At the BEEF-vdW, on RPBE's structures level, orthorhombic Mn-Fe-Ga compound MnFeGa(2 1 0) (Pnma) shows an adsorption energy ΔE_ads of COOH calculated with the BEEF-vdW functional of -1.16 eV, a ΔE(*COOH) − ΔE(*HCOO) from DFT with BEEF-vdW of 0.58 eV and an adsorption energy ΔE_ads of HCOO calculated with the BEEF-vdW functional of -1.74 eV.

According to r2SCAN meta-GGA, triclinic ErCuW₂O₈ (erbium copper tungsten oxide) (P1̄) has a mean atomic volume of 12.7 Å³ per atom.

At the r2SCAN meta-GGA level, monoclinic Hf-Cu-Ga compound Hf₂CuGa₃(0 1 0) (Cm) shows a surface formation energy of 1.73 J m⁻².

According to r2SCAN meta-GGA, triclinic Gd₂Si₂O₇ (remark: the magnetic order is undecided) has a site magnetic moment (max.) of 6.88 μ_B, a magnetic polarization J of 0.00 T and an energy of the lowest non-ferromagnetic order relative to the ferromagnetic state of -1 meV per magnetic atom.